DFT-r2SCAN run on ScGa3N4 in Cm, N 1s core level, reference: TiN, in space group 225 finished: BE relative to the VBM = 394.94 eV, core-electron binding energy shift (ΔCEBE) = -2.23 eV, initial-state BE shift = -3.01 eV, final-state relaxation component of ΔBE = 0.78 eV